Formula; Case; Method; Remark; Thermochemical threshold energy at 0 K [eV]
gas-phase ion-pair formation e⁻ + ZnCl2(NHMe2) → ZnCl(NHMe2)⁺ + Cl⁻ + e⁻; -; r2SCAN-D4//ωB97X-D3(BJ); not checked against measurements; 6.99
the gas-phase dissociative ionization e⁻ + SiMe2(SiMe3) → SiMe(SiMe3)⁺ + CH3 + 2 e⁻; -; B2GP-PLYP-D3(BJ)//ωB97X-D3(BJ); not checked against measurements; 9.83
the gas-phase dissociative ionization e⁻ + GeCl2(NMe2)2 → GeCl(NMe2)2 + Cl⁺ + 2 e⁻; -; PBE0-D3(BJ)//ωB97X-D3(BJ); not checked against measurements; 16.96
the gas-phase dissociative electron attachment e⁻ + B2(OH)4 → HOBB(OH)2⁻ + OH; parent molecule: tetrahydroxydiboron; B2GP-PLYP-D3(BJ)//ωB97X-D3(BJ); "not checked against measurements; a ground state's spin is unsure"; 6.25
electron-impact cracking of PtO2 gas to PtO⁺ + O + 2e⁻; -; ωB97M-V//ωB97X-D3(BJ); "not checked against measurements; unsure, as CCSD(T) disagrees"; 13.97
gas-phase ion-pair formation e⁻ + ScCp → Sc⁺ + Cp⁻ + e⁻; -; B2GP-PLYP-D3(BJ)//ωB97X-D3(BJ); not checked against measurements; 8.17
reaction FeOCl2(g) + e⁻ → FeCl2⁺(g) + O⁻(g) + e⁻; -; B2GP-PLYP-D3(BJ)//ωB97X-D3(BJ); "not checked against measurements; spin-contaminated"; 10.20
gas-phase ion-pair formation e⁻ + Ga(NEt2)3 → Ga(NEt2)2⁻ + NEt2⁺ (rearranged) + e⁻; -; PBE0-D3(BJ)//ωB97X-D3(BJ); not checked against measurements; 6.65
dissociative electron capture by gaseous WOF4 to give WF4 + O⁻; -; PBE0-D3(BJ)//ωB97X-D3(BJ); not checked against measurements; 5.74
the gas-phase dissociative electron attachment e⁻ + WO2H → W(O)H⁻ + O; -; r2SCAN-D4//ωB97X-D3(BJ); not checked against measurements; 6.30
the gas-phase dissociative ionization e⁻ + ClNO → NO⁺ + Cl + 2 e⁻; -; r2SCAN-D4//ωB97X-D3(BJ); not checked against measurements; 11.49
gas-phase dissociative electron attachment e⁻ + iPr-fmd → (CH3)2CHNCHNC(CH3)2⁻ + H; parent molecule: the neutral radical of the N,N'-diisopropylformamidinato ligand; B2GP-PLYP-D3(BJ)//ωB97X-D3(BJ); not checked against measurements; 1.40